First-principles data

According to mTASK, rhombohedral Pb<sub>3</sub>CdSTe<sub>3</sub> (space group R3m) has a calculated lowest direct band-gap energy E<sub>dir</sub> of 1.721 eV. At the HSE level, tetragonal CuAuGa<sub>2</sub>S<sub>4</sub> (space group I-4) (at the lattice parameters of CuAuAl<sub>2</sub>S<sub>4</sub>) shows a calculated lowest direct band-gap energy E<sub>dir</sub> of 1.692 eV. At the HSE level, CaCdSi2N4 (space group I-4) shows a calculated lowest direct band-gap energy E<sub>dir</sub> of 4.024 eV. According to r2SCAN+SOC, orthorhombic Sn<sub>4</sub>GeSi<sub>3</sub> (space group Pmm2) (remark: doubtful: the gap is so narrow that the bands may be crossed or inverted) has a calculated lowest direct band-gap energy E<sub>dir</sub> of 0.044 eV.